Relaxed structures from a DFT study of interstitial C near the interface of Al2O3 on 4H-SiC(0001)

They can include metastable forms and reference structures, such as a clean host or a free molecule. Learned potentials proposed many of the starting structures, and made any amorphous part.

A periodic cell (Al100C151H8O162Si150, charge -1, net moment 1 μB), relaxed in HSE06:
571
Lattice="10.6706 11.0892 0 -11.5242 11.0892 0 0.2194 0.2714 24.2736" pbc="T T T"
C -3.344 11.89 0.127
C 7.75 11.887 0.127
C -0.757 3.109 0.2
C -3.768 3.762 0.192
C -4.611 6.685 0.2
C 0.448 8.245 0.161
C -5.508 9.656 0.247
C 5.581 9.651 0.244
C -1.182 14.201 0.21
C -4.195 14.858 0.211
C 3.874 15.548 0.184
C -7.226 15.553 0.191
C -5.046 17.774 0.219
C 0.019 19.336 0.177
C 0.047 0.107 0.296
C 1.297 5.279 0.343
C -2.425 8.931 0.255
C -8.501 10.525 0.334
C 2.595 10.518 0.339
C -0.372 11.198 0.289
C -6.338 12.633 0.346
C 4.757 12.628 0.34
C -2.861 20.019 0.278
C 2.225 2.365 0.37
C -1.629 6.007 0.412
C -7.633 7.573 0.366
C 3.46 7.574 0.36
C 1.802 13.453 0.374
C 0.875 16.369 0.36
C -2.056 17.097 0.42
Si -2.478 2.533 0.773
Si -6.341 6.215 0.779
Si 4.75 6.215 0.79
Si -4.201 8.43 0.806
Si 6.886 8.426 0.818
Si -5.029 11.375 0.828
Si 6.064 11.37 0.827
Si -2.906 13.622 0.779
Si 5.199 14.381 0.85
Si 0.467 1.861 0.87
Si -3.36 5.473 0.88
Si 1.707 7.054 0.853
Si -10.221 9.935 0.897
Si 0.873 9.93 0.896
Si -2.097 10.697 0.862
Si 8.998 10.698 0.876
Si 0.04 12.95 0.871
Si -5.899 14.385 0.858
Si -3.788 16.564 0.895
Si 1.285 18.145 0.86
Si 2.64 4.087 0.987
Si -0.382 4.767 1.035
Si -1.177 7.73 0.97
Si -7.166 9.261 0.977
Si 3.927 9.257 0.984
Si -8.024 12.203 1.014
Si 3.073 12.198 1.016
Si 2.218 15.176 0.99
Si -0.807 15.857 1.045
Si -1.604 18.817 0.982
C -2.488 2.542 2.713
C -6.353 6.249 2.713
C 4.741 6.251 2.722
C -4.188 8.455 2.726
C 6.907 8.456 2.734
C -5.048 11.415 2.747
C 6.048 11.412 2.745
C -2.915 13.631 2.718
C 0.496 1.826 2.771
C 2.619 4.057 2.839
C -3.359 5.494 2.773
C 1.757 7 2.767
C -1.207 7.729 2.831
C -7.2 9.25 2.836
C 3.897 9.245 2.84
C -10.181 9.949 2.785
C 0.915 9.945 2.787
C -2.072 10.684 2.762
C 9.023 10.685 2.77
C 0.07 12.913 2.771
C -5.912 14.387 2.761
C 5.187 14.383 2.754
C 2.195 15.142 2.84
C -3.786 16.585 2.784
C 1.332 18.09 2.769
C -1.634 18.819 2.838
C -0.371 4.766 2.87
C -8.046 12.184 2.852
C 3.053 12.179 2.852
C -0.799 15.855 2.876
Si -1.222 1.324 3.389
Si -2.093 4.257 3.417
Si -5.07 5.02 3.385
Si 3.048 5.787 3.416
Si -2.93 7.224 3.4
Si -5.907 7.975 3.372
Si 5.189 7.973 3.382
Si -8.906 8.721 3.424
Si 2.19 8.718 3.428
Si -0.797 9.461 3.42
Si -3.778 10.183 3.384
Si 7.318 10.182 3.389
Si 4.353 10.946 3.443
Si -6.745 10.95 3.441
Si -9.764 11.674 3.422
Si 1.332 11.67 3.421
Si -1.651 12.41 3.389
Si -4.623 13.143 3.37
Si 6.477 13.141 3.365
Si -7.607 13.914 3.441
Si 3.492 13.91 3.437
Si -2.522 15.345 3.422
Si -5.499 16.112 3.395
Si 2.625 16.875 3.41
Si -3.357 18.314 3.408
Si -1.221 20.552 3.423
Si 0.916 3.535 3.453
Si 0.068 6.503 3.453
Si 0.489 14.621 3.452
Si -0.358 17.591 3.453
C -1.223 1.322 5.29
C 0.916 3.532 5.33
C -2.085 4.267 5.307
C -5.07 5.017 5.282
C 3.045 5.769 5.309
C 0.062 6.495 5.332
C -2.936 7.228 5.294
C -5.92 7.969 5.278
C 5.181 7.969 5.285
C -8.913 8.707 5.311
C 2.189 8.708 5.317
C -0.799 9.456 5.307
C -3.787 10.182 5.283
C 7.314 10.181 5.285
C -6.769 10.938 5.318
C 4.333 10.935 5.321
C -9.763 11.666 5.308
C 1.334 11.664 5.307
C -1.653 12.408 5.292
C -4.638 13.146 5.275
C 6.463 13.143 5.272
C -7.62 13.898 5.322
C 3.478 13.892 5.318
C 0.488 14.616 5.327
C -2.514 15.353 5.31
C -5.5 16.111 5.29
C 2.619 16.853 5.303
C -0.367 17.579 5.327
C -3.36 18.317 5.299
C -1.222 20.546 5.308
Si 0.483 1.805 5.934
Si -2.511 2.544 5.918
Si 2.623 4.04 5.942
Si -0.373 4.764 5.939
Si -3.364 5.505 5.918
Si -6.342 6.248 5.917
Si 4.752 6.252 5.931
Si -1.232 7.728 5.926
Si -4.218 8.46 5.914
Si 6.884 8.46 5.92
Si -7.202 9.205 5.919
Si 3.903 9.203 5.93
Si -10.187 9.94 5.935
Si 0.908 9.938 5.932
Si -2.086 10.681 5.919
Si 9.017 10.684 5.917
Si -5.061 11.422 5.914
Si 6.041 11.418 5.916
Si -8.055 12.166 5.93
Si 3.044 12.161 5.928
Si 0.054 12.89 5.932
Si -2.942 13.632 5.923
Si -5.908 14.386 5.922
Si 5.191 14.381 5.912
Si 2.194 15.123 5.932
Si -0.803 15.849 5.936
Si -3.791 16.594 5.923
Si 1.335 18.072 5.94
Si -1.653 18.817 5.926
Si 1.766 6.987 5.953
C 0.485 1.799 7.814
C 2.62 4.035 7.824
C -0.375 4.761 7.821
C -3.361 5.506 7.804
C 4.749 6.248 7.818
C 1.759 6.978 7.837
C -1.242 7.727 7.805
C -4.233 8.459 7.801
C 6.879 8.457 7.803
C -7.218 9.2 7.808
C 3.897 9.202 7.822
C 0.907 9.927 7.811
C -2.093 10.676 7.808
C 9.015 10.68 7.8
C -5.078 11.416 7.792
C 6.031 11.412 7.795
C -8.063 12.164 7.807
C 3.038 12.153 7.808
C 0.054 12.883 7.813
C -2.95 13.627 7.809
C 8.152 13.631 7.805
C -5.909 14.386 7.806
C 5.187 14.377 7.797
C 2.189 15.111 7.816
C -0.806 15.841 7.816
C -3.786 16.594 7.804
C 4.324 17.328 7.804
C 1.327 18.054 7.818
C -1.655 18.813 7.802
C 0.484 21.017 7.815
Si 2.193 2.309 8.45
Si -0.807 3.025 8.426
Si -1.655 6.004 8.444
Si -4.64 6.733 8.447
Si 0.462 8.204 8.447
Si -2.533 8.948 8.442
Si 8.583 8.95 8.433
Si -5.513 9.694 8.431
Si -0.375 11.151 8.431
Si -3.385 11.901 8.435
Si 7.727 11.901 8.428
Si 4.753 12.648 8.414
Si -6.353 12.661 8.42
Si 1.764 13.384 8.44
Si -1.241 14.108 8.427
Si 6.885 14.881 8.443
Si 3.901 15.599 8.429
Si -2.083 17.091 8.44
Si 3.032 18.553 8.425
Si 0.05 19.29 8.449
Si -0.795 22.245 8.437
Si 4.332 4.521 8.452
Si 1.332 5.249 8.471
Si 6.461 6.731 8.451
Si 3.47 7.48 8.464
Si 5.61 9.69 8.453
Si -8.493 10.449 8.458
Si 2.607 10.43 8.452
Si -4.208 14.884 8.458
Si 0.9 16.328 8.455
C 2.192 2.321 10.34
C -0.821 3.005 10.297
C -1.648 6.008 10.322
C -4.638 6.721 10.34
C 0.445 8.192 10.331
C -2.561 8.946 10.334
C 8.579 8.949 10.307
C -5.554 9.696 10.317
C -0.379 11.13 10.313
C -3.416 11.882 10.331
C 7.712 11.89 10.32
C 4.748 12.649 10.283
C -6.36 12.677 10.281
C 1.766 13.378 10.346
C -1.255 14.083 10.299
C -7.186 15.601 10.347
C 3.895 15.573 10.328
C -2.069 17.096 10.309
C -5.059 17.812 10.328
C 3.008 18.538 10.306
C 0.053 19.27 10.34
C -0.792 22.225 10.32
C 1.325 5.237 10.377
C 3.459 7.484 10.358
C 5.612 9.69 10.351
C 2.596 10.433 10.354
C -8.504 10.466 10.366
C -4.192 14.894 10.373
C 6.887 14.887 10.354
C 0.893 16.297 10.361
Si 0.484 1.787 10.894
Si 4.762 6.248 10.95
Si 1.738 6.971 10.95
Si -7.262 9.173 10.89
Si -2.109 10.664 10.889
Si 9.01 10.662 10.899
Si -5.155 11.42 10.938
Si 3.055 12.156 10.932
Si 0.04 12.864 10.887
Si -2.962 13.597 10.905
Si 8.144 13.608 10.876
Si -5.89 14.37 10.942
Si 5.19 14.357 10.922
Si 2.192 15.095 10.942
Si -0.846 15.815 10.939
Si 4.313 17.317 10.908
Si -1.668 18.814 10.944
Si 2.632 4.034 10.969
Si -0.409 4.73 10.954
Si -3.326 5.531 11.003
Si -1.269 7.728 10.963
Si 6.882 8.434 10.991
Si -4.296 8.467 10.986
Si 3.906 9.213 10.959
Si 0.891 9.891 10.962
Si 6.005 11.419 10.951
Si -8.043 12.215 11.001
Si -3.747 16.64 11.023
Si 1.314 18.017 10.951
Si 0.477 20.987 10.975
H 0.51 1.742 12.365
H 4.75 6.232 12.437
H 0.059 12.818 12.363
O -0.56 4.589 12.533
O -7.387 9.131 12.533
O -2.021 10.688 12.527
O 9.081 10.688 12.533
O 8.031 13.539 12.537
O -0.97 15.706 12.519
O 2.809 4.048 12.634
O -3.145 5.645 12.628
O 1.746 6.984 12.579
O -1.423 7.875 12.64
O 6.918 8.284 12.586
O 3.907 9.389 12.579
O 0.831 9.674 12.607
O -5.391 11.454 12.565
O 5.839 11.567 12.603
O 3.202 12.24 12.605
O -7.935 12.409 12.625
O -3.019 13.487 12.569
O 5.18 14.247 12.597
O -5.839 14.254 12.602
O 2.358 15.068 12.624
O -3.567 16.792 12.647
O 1.388 17.949 12.6
O -1.787 18.939 12.595
O 0.455 20.759 12.619
H -5.319 7.417 12.837
C -4.533 8.192 12.829
Al -2.969 7.235 13.534
Al -6.455 10.312 13.51
Al 4.321 10.907 13.469
Al 3.599 13.913 13.538
Al -3.447 18.444 13.546
Al -7.369 13.874 13.576
Al -1.715 3.875 13.654
Al 1.845 8.381 13.716
O -4.976 9.211 13.733
Al -0.986 9.424 13.672
Al -1.935 12.104 13.732
Al 6.495 13.299 13.658
Al -2.134 15.09 13.68
Al 1.59 19.462 13.677
Al -1.365 20.402 13.688
Al 9.166 11.958 13.819
Al -4.592 13.328 13.832
Al 2.597 5.196 14.044
Al 2.13 16.368 13.973
O -0.743 2.433 14.153
O -1.157 13.637 14.179
O -0.614 11.067 14.405
O 10.459 10.942 14.476
O -3.545 11.89 14.52
O -3.366 3.633 14.571
O -2.56 9.053 14.647
O -8.346 9.872 14.629
O 2.632 9.975 14.589
O 7.537 12.003 14.598
O 4.64 12.831 14.592
O -3.724 14.748 14.599
O -2.849 19.896 14.609
O 2.797 6.895 14.71
O 0.326 8.616 14.748
O 3.512 15.331 14.743
O 2.443 18.003 14.718
O 0.038 19.725 14.748
O 3.969 4.234 14.758
O -6.187 13.093 14.762
Al -9.986 10.827 14.868
Al 1.089 10.973 14.882
O -9.535 12.526 14.949
O 1.621 12.663 14.916
O 1.285 4.333 15
Al -4.063 10.239 14.955
O 0.841 15.52 14.984
O -1.756 16.229 15.05
Al 0.72 2.585 15.111
O -1.299 4.969 15.067
O 5.118 10.378 15.124
Al 0.302 13.781 15.12
O -3.899 17.798 15.238
O -3.239 6.701 15.25
O -6.017 10.579 15.289
Al -3.064 4.968 15.715
Al -3.56 16.108 15.745
Al 6.663 11.083 15.771
Al 0.151 5.293 15.987
Al 3.768 9.471 16.005
Al -0.308 16.462 15.99
Al -7.308 9.518 16.135
Al 4.277 12.303 16.244
Al -3.388 19.364 16.212
Al -2.941 8.236 16.268
Al -6.474 12.145 16.27
Al -7.024 15.219 16.429
Al 4.01 15.328 16.432
Al 2.81 6.989 16.473
Al 2.404 18.122 16.477
O 0.92 6.737 16.59
Al 0.339 8.474 16.563
O -10.504 10.461 16.636
O 0.594 10.544 16.605
O 0.518 17.861 16.603
Al -0.079 19.582 16.572
O -0.134 2.2 16.694
O -3.855 9.77 16.703
O -0.518 13.357 16.697
O -6.571 7.907 16.778
O 4.486 7.892 16.772
O 2.241 8.707 16.788
O -5.242 15.298 16.798
O 5.792 15.325 16.757
O 7.335 9.916 16.888
O 5.945 12.36 16.886
O 1.848 19.799 16.873
O 3.464 10.933 17.043
O -1.394 8.412 17.109
O -7.39 13.611 17.12
O 3.592 13.701 17.139
O -1.84 19.463 17.145
O 3.265 5.348 17.217
O -7.624 10.958 17.172
O 2.828 16.485 17.24
O -2.206 4.913 17.34
O -5.059 12.214 17.327
O -2.607 16.069 17.333
Al 0.261 0.724 17.563
O 0.351 4.534 17.631
Al -0.144 11.891 17.581
O -0.073 15.67 17.628
O -3.83 7.274 17.678
Al 6.422 13.918 17.705
O -4.271 18.439 17.691
Al -1.046 3.404 17.789
Al -4.663 13.882 17.811
Al -1.461 14.545 17.812
Al -9.183 10.193 17.935
Al 1.909 10.204 17.874
Al 5.592 7.704 18.146
Al -5.446 7.787 18.149
O 8.1 13.57 18.103
O -2.959 13.647 18.184
Al 1.91 4.971 18.368
Al -2.508 6.323 18.358
Al -4.178 10.546 18.356
O 1.457 11.939 18.437
Al 1.46 16.118 18.381
Al -2.931 17.468 18.355
O -1.428 11.157 18.534
O -9.691 11.917 18.459
Al -8.246 12.963 18.506
O 0.505 9.014 18.648
O 9.64 11.093 18.551
Al 2.817 13.051 18.597
Al 7.067 10.242 18.665
O 0.092 20.088 18.704
O -5.594 9.478 18.8
Al -1.33 9.102 18.906
O 5.51 9.384 18.867
Al -1.701 20.101 18.982
O 2.372 3.357 19.134
O 1.937 14.509 19.186
O -0.491 2.539 19.323
O -8.299 9.505 19.342
O 2.794 9.514 19.273
O -0.866 13.638 19.321
O -1.39 7.219 19.361
O -3.07 9.421 19.414
Al 8.74 12.424 19.442
O -5.403 14.496 19.416
O 5.7 14.473 19.355
O -1.755 18.256 19.393
O 1.717 6.307 19.542
O 5.23 6.439 19.494
O -5.835 6.462 19.491
O 4.131 12.138 19.517
Al -2.348 12.455 19.48
O 8.105 9.23 19.605
Al 4.254 10.34 19.65
O 6.896 11.825 19.56
O -7.002 12.145 19.602
O 1.291 17.419 19.572
Al -6.838 10.362 19.656
O -4.172 11.913 19.687
O -3.037 5.44 19.781
O -3.49 16.586 19.78
Al -4.707 5.069 19.94
Al 1.575 8.269 19.886
Al 1.171 19.351 19.93
Al -5.14 16.162 19.964
Al 1.017 2.791 20.157
Al 0.588 13.915 20.206
Al 5.522 13.046 20.449
Al -5.56 13.049 20.478
Al -1.698 6.327 20.895
O -1.061 9.571 20.899
Al -2.123 17.385 20.918
Al 4.281 6.84 21.017
Al 3.868 17.917 21.01
O -1.44 20.644 20.964
O -9.978 12.437 21.094
O 1.139 12.441 21.079
O 0.744 4.202 21.178
O 2.763 7.732 21.169
Al -2.793 9.207 21.22
O 9.201 12.039 21.201
O -1.865 12.071 21.229
O 0.312 15.319 21.207
O 2.344 18.788 21.22
Al 1.609 5.881 21.381
Al 8.386 9.157 21.417
O -6.749 10.085 21.404
O 4.325 10.093 21.396
Al 1.195 16.991 21.413
O 1.174 9.534 21.505
Al -0.255 11.155 21.485
O 0.783 20.612 21.535
Al -0.675 22.254 21.491
O 3.478 5.337 21.567
O -0.012 6.975 21.575
O -2.911 7.417 21.632
O 4.061 13.56 21.632
O 3.069 16.405 21.553
O -0.428 18.059 21.618
O -7.025 13.588 21.669
O -3.302 18.455 21.726
O -4.665 5.079 21.781
O -5.511 7.759 21.816
O 5.596 7.759 21.809
O -4.258 13.405 21.828
O 6.844 13.388 21.767
O -5.099 16.172 21.804
O -1.807 4.753 22.002
O -4.001 10.283 21.99
O 7.096 10.278 21.997
O -2.237 15.822 22.004
Al -8.498 12.554 22.137
Al -8.254 9.383 22.17
Al 2.809 9.37 22.168
Al 2.585 12.535 22.156
Al -3.272 11.936 22.374
Al 7.83 11.929 22.383
Al -3.393 3.936 22.487
Al -4.273 6.751 22.528
Al -0.143 8.596 22.472
Al -3.827 15.026 22.512
Al -0.525 19.688 22.495
Al -5.543 9.47 22.586
Al 5.537 9.463 22.581
Al -7.487 15.112 22.634
Al 3.615 15.1 22.628
Al -4.715 17.824 22.554
Al -0.201 4.255 22.707
Al -0.633 15.359 22.729
O -1.812 9.143 23.12
O -8.305 11.037 23.117
O 2.791 11.017 23.121
O -2.239 20.237 23.144
O 2.642 2.848 23.191
O 1.218 5.373 23.195
O -11.22 11.419 23.162
O -0.066 11.43 23.154
O 2.232 13.926 23.193
O 0.811 16.454 23.215
O 3.751 8.428 23.307
O -7.33 8.459 23.33
H -6.141 12.888 23.528
H 4.953 12.876 23.521
H -1.365 6.315 23.597
H -1.799 17.411 23.605
